Calculated properties

DFT (r2SCAN) run on YMoB₃ (space group P2₁/m), (001) surface finished: surface energy per unit area = 2.46 J m⁻²
r²SCAN+rVV10 run on Cs₂AgBiCl₆ double perovskite (space group Fm3̄m), (331) surface (remark: perhaps lowered by a distortion) finished: surface energy per unit area = 0.31 J m⁻²
DFT (r2SCAN) run on Cu₄MnTe₄ (space group I4̄2m), (213) surface finished: surface energy per unit area = 0.36 J m⁻²
r²SCAN+rVV10 run on BeGeAs₂ (space group I4̄2d), (213) surface (remark: may be polar) finished: surface energy per unit area = 1.21 J m⁻²
r²SCAN+rVV10 run on defect chalcopyrite ZnIn₂Te₄, (101) surface finished: surface energy per unit area = 0.47 J m⁻²
r²SCAN+D4 run on Sc₂SiI₂ (space group R3̄m), (0001) surface finished: surface energy per unit area = 0.10 J m⁻²
r²SCAN+rVV10 run on AgGaTeSe (space group Cc), (110) surface finished: surface energy per unit area = 0.44 J m⁻²
DFT (r2SCAN) run on Pu₂AlSi₂ (space group Immm), (112) surface finished: surface energy per unit area = 1.18 J m⁻²
DFT (r2SCAN) run on Al₈BiAs₇ (space group F4̄3m), (111) surface (remark: may be polar) finished: surface energy per unit area = 1.09 J m⁻²
r²SCAN+rVV10 run on Dy₄MgS₇ (space group C2/m), (203̄) surface finished: surface energy per unit area = 0.82 J m⁻²
r²SCAN+rVV10 run on chalcopyrite LiGaTe₂, (110) surface finished: surface energy per unit area = 0.43 J m⁻²
DFT (r2SCAN) run on zircon-type DyAsO₄, (100) surface finished: surface energy per unit area = 0.73 J m⁻²
DFT (r2SCAN) run on SrCaTi₂O₆ (space group Pmc2₁), (010) surface finished: surface energy per unit area = 1.08 J m⁻²
DFT (r2SCAN) run on Th2C (space group R-3m), (0001) surface finished: surface energy per unit area = 0.75 J m⁻²
DFT (r2SCAN) run on V₆CoNi (space group Pm3̄), (210) surface, without spin polarization finished: surface energy per unit area = 3.13 J m⁻²
r²SCAN+rVV10 run on LiGeSbTe3 (space group P3m1), (11-20) surface finished: surface energy per unit area = 0.47 J m⁻²
r²SCAN+rVV10 run on KBaCu2Te4 (space group I4mm), (103) surface finished: surface energy per unit area = 0.47 J m⁻²
DFT (r2SCAN) run on BeAl2SiN4 (space group Pmn21), (230) surface finished: surface energy per unit area = 2.33 J m⁻²
r²SCAN+rVV10 run on La₄O (space group Pm3̄m), (111) surface finished: surface energy per unit area = 0.91 J m⁻²
r²SCAN+rVV10 run on Cu3SiTe4 (space group I-42m), (001) surface finished: surface energy per unit area = 0.50 J m⁻²
DFT (r2SCAN) run on Y₅BeS₄ (space group I4/m), (100) surface finished: surface energy per unit area = 1.01 J m⁻²
DFT (r2SCAN) run on V₃TcB₄ (space group Pmm2), (001) surface finished: surface energy per unit area = 3.37 J m⁻²
DFT (r2SCAN) run on AgBi₃O₆ (space group P2/m), (110) surface finished: surface energy per unit area = 0.39 J m⁻²
r²SCAN+rVV10 run on TlTeS (space group P1), (1̄11) surface finished: surface energy per unit area = 0.28 J m⁻²
r²SCAN+rVV10 run on CdIn₃Sb₃Te (space group R3m), (101̄1) surface finished: surface energy per unit area = 0.55 J m⁻²
DFT (r2SCAN) run on Ba₅SiI₄ (space group I4/m), (231) surface finished: surface energy per unit area = 0.33 J m⁻²
DFT (r2SCAN) run on KCrSnS₄ (space group Pm), (001) surface (remark: may be polar) finished: surface energy per unit area = 0.74 J m⁻²
DFT (r2SCAN) run on MoSb₁₄O₂₄ (space group P1), (001) surface finished: surface energy per unit area = 0.11 J m⁻²
DFT (r2SCAN) run on GaVO4 (space group I-4), (112) surface finished: surface energy per unit area = 0.71 J m⁻²
r²SCAN+rVV10 run on trechmannite (AgAsS₂), (0001) surface finished: surface energy per unit area = 0.36 J m⁻²
DFT (r2SCAN) run on Ti₃C₂P (space group P6₃/mmc), (202̄1) surface finished: surface energy per unit area = 2.05 J m⁻²
r²SCAN+rVV10 run on Y3InSe6 (space group Cmc21), (110) surface finished: surface energy per unit area = 0.61 J m⁻²